a-GaZnO (Ga:Zn = 2:1), Ga atom (bonded to 4 O; 3.97 Å from the defect) at interstitial H (charge +1; as a hydroxyl; nearest metals Ga at 2.4 Å, Ga at 2.4 Å, Ga at 2.6 Å, Ga at 2.9 Å and Ga at 2.9 Å) / HSE06 on r2SCAN geometries (remark: such values missed their lab check; a learned potential made the glass; includes a lasting rearrangement of the glass) / gallium-71 quadrupolar coupling C_Q: -11.3 MHz
a-GaZnO (Ga:Zn = 5:1), Ga atom (with a share of the trapped electrons; neighbours O at 1.92, 1.95, 2.00 and 2.01 Å; nearest metal Ga at 2.53 Å; 1.65 Å from the defect) at an O vacancy (charge 0; the missing O was bonded to 3 Ga; nearest metals Ga at 1.5 Å, Ga at 1.6 Å, Ga at 2.3 Å, Ga at 3.4 Å and Ga at 3.4 Å) / LAK on r2SCAN geometries (remark: such values missed their lab check; a learned potential made the glass) / gallium-71 quadrupolar coupling C_Q: -18.7 MHz / EFG asymmetry parameter η: 0.43
amorphous multicomponent oxide with In, Ga and Zn cations in a mole ratio of 1:4:1, Ga atom (bonded to 4 O; 3.94 Å from the defect) at an O vacancy holding one H (charge -1; as H on metal; the missing O was bonded to 3 Ga; nearest metals Ga at 1.7 Å, Ga at 1.7 Å, Ga at 1.7 Å, Ga at 3.5 Å and Ga at 3.7 Å) / HSE06 on r2SCAN geometries (remark: such values missed their lab check; a learned potential made the glass; metals trap two of the electrons, and in HSE06 such forms are almost never as stable as charge +1; the sign means little, as η is near 1) / gallium-71 quadrupolar coupling C_Q: -15.1 MHz
a-GaZnO (Ga:Zn = 1:1), Ga atom (with a share of the trapped electrons; neighbours O at 1.85, 1.96 and 2.31 Å; nearest metal Zn at 2.47 Å; 2.63 Å from the defect) at an O vacancy holding one H (charge -1; as H on metal; the missing O was bonded to 2 Ga and 1 Zn; nearest metals Ga at 1.9 Å, Zn at 2.1 Å, Ga at 2.6 Å, Zn at 3.0 Å and Zn at 3.1 Å) / HSE06 on r2SCAN geometries (remark: such values missed their lab check; a learned potential made the glass; metals trap two of the electrons) / gallium-71 quadrupolar coupling C_Q: -40.5 MHz / EFG asymmetry parameter η: 0.84
amorphous-phase Ga2O3, Ga atom (bonded to 4 O; 2.82 Å from the defect) at interstitial H (charge -1; as H on metal; nearest metals Ga at 1.5 Å, Ga at 2.2 Å, Ga at 2.7 Å, Ga at 2.8 Å and Ga at 2.9 Å) / HSE06 on r2SCAN geometries (remark: such values missed their lab check; a learned potential made the glass; usually not the lowest form at this charge) / gallium-71 quadrupolar coupling C_Q: -11.4 MHz